Computed values

When Si-site B complexed with H in the vicinity of the Si(001)–HfO2 interface (3.1 Å into the Si from interface 1, the upper (001) face of Si against HfO2) is calculated with HISS (remark: one site in one model; one charge is only metastable; the passivant doesn't stay bonded at the defect; the same calculation in HSE06 missed its lab check), the ε(-1/-2) − E_VBM, Si is 1.91 eV.

When an N dangling bond (backed by two Si) with S in place of the N near the interface of Si2N2O on Si(001) (0.4 Å into the amorphous Si2N2O from interface 1) is calculated with HSE06 (remark: one site in one model; one charge is only metastable; the defect moves or rebonds away from this site; this method missed its lab check), the ε(+2/0) − E_VBM, Si is -0.13 eV.

When interstitial Si near the interface of SiO2 on Si(001) (model 3) (2.3 Å into the amorphous SiO2 from interface 1, bonded to 2 O + 2 Si at charge +2, bonded to 3 Si at charge -2) is calculated with TASK (remark: one site in one model; one charge is only metastable; its depth differs with its charge; the same calculation in HSE06 missed its lab check), the ε(-1/-2) − E_VBM, Si is 2.08 eV.

When an O vacancy with added 2 F near the interface of HfO2/SiO2 on Si(001) (model 2) (0.0 Å into the Si from interface 1, the upper (001) face of Si against SiO2) is calculated with r2SCAN (remark: one site in one model; a metastable level in HSE06; the same calculation in HSE06 missed its lab check), the ε(+2/+1) − E_VBM, Si is 0.11 eV.

When a V_O+OH defect near the interface of a Si4O5N2 layer on Si(001) (0.3 Å into the amorphous Si4O5N2 from interface 1) is calculated with HSE06 (remark: one site in one model; a lower structure may be missing; its depth differs with its charge; this method missed its lab check), the ε(0/-1) − E_VBM, Si is 0.92 eV.

We ran TASK on a Si vacancy with added 3 H near the interface of Si3N4 on Si(001) (1.2 Å into the Si from interface 1) (remark: one site in one model; one charge is only metastable; a nearby site is lower; a lower state of another sort isn't counted; includes a wider rearrangement of the stack; its depth differs with its charge; the same calculation in HSE06 missed its lab check) and found that its ε(+1/0) − E_VBM, Si is -0.36 eV.

When O_i close to the Si(001)–Al2O3 boundary (1.9 Å into the Si from interface 2, the lower (001) face of Si against Al2O3, bonded to 2 Si at charge 0, bonded to 2 Si at charge -2) is calculated with r2SCAN (remark: one site in one model; a metastable level in HSE06; its rebonding leaves an atom further out short of a bond; its depth differs with its charge; the same calculation in HSE06 missed its lab check), the ε(0/-1) − E_VBM, Si is 0.76 eV.

We ran HISS on a vacant O site near the interface of the Hf0.5Zr0.5O2/SiO2 stack on the (001) face of Si (0.9 Å into the amorphous SiO2 from interface 2, the first interface of SiO2 with Hf0.5Zr0.5O2, at a site bonded to 1 Si + 1 Zr) (remark: one site in one model; one charge is only metastable; includes a wider rearrangement of the stack; the same calculation in HSE06 missed its lab check) and found that its ε(+2/+1) − E_VBM, Si is 3.94 eV and its ε(+2/0) − E_VBM, Si is 2.10 eV.

We ran HSE06 on a vacant O site near the interface of the ZrO2/SiO2 stack on the (001) face of Si (1.7 Å into the amorphous SiO2 from interface 3, the second interface of SiO2 with ZrO2, at a site bonded to 2 Si) (remark: one site in one model; one charge is only metastable; includes a wider rearrangement of the stack; not converged with the cell's size; this method missed its lab check) and found that its ε(+2/+1) − E_VBM, Si is 1.21 eV, its separation of the Si conduction-band bottom from the +2/+1 charge-state transition level, E_CBM − ε is -0.08 eV, its E(+2/+1) − E_V, with E_V of amorphous ZrO2 is 4.50 eV, its (+2/+1) charge transition level below the CBM of amorphous ZrO2 is 0.56 eV, its E(+2/+1) − E_V, with E_V of amorphous SiO2 is 5.03 eV and its (+2/+1) charge transition level below the CBM of amorphous SiO2 is 2.44 eV.